First-principles data

According to DFT (r2SCAN), Li2PbSSe3Si (Cm) has an energy separation ΔE to the next valence band of 0.24 eV.
At the r²SCAN+rVV10 level, C6H9N5Pd (P-1) shows an energy separation ΔE to the next valence band of 0.50 eV.
According to r²SCAN+rVV10, AuF4Pb (P-1) has an energy separation ΔE to the next valence band of 0.17 eV.
At the r²SCAN+rVV10 level, Ba2CdI2O2 (C2/m) shows an energy separation ΔE to the next valence band of 0.01 eV.
According to DFT (r2SCAN), augelite Al2H3O7P has an energy separation ΔE to the next valence band of 0.01 eV.
At the DFT (r2SCAN) level, hexagonal calcium hydride shows an energy separation ΔE to the next valence band of 2.10 eV.
According to DFT (r2SCAN), MgNa2Se4Zr (P2/m) has an energy separation ΔE to the next valence band of 0.00 eV.
According to r²SCAN+rVV10, KS6TaU (P312) has an energy separation ΔE to the next valence band of 0.37 eV.
According to DFT (r2SCAN), HInLi2O8P2 (P21) has an energy separation ΔE to the next valence band of 0.00 eV.
According to r²SCAN+rVV10, AgCl6IrTl2 (Fm-3m) has an energy separation ΔE to the next valence band of 0.00 eV.
At the r²SCAN+rVV10 level, C7H7NO2S (P21/c) shows an energy separation ΔE to the next valence band of 0.00 eV.
At the DFT (r2SCAN) level, magnesium silver antimonide (F-43m) shows an energy separation ΔE to the next valence band of 0.00 eV.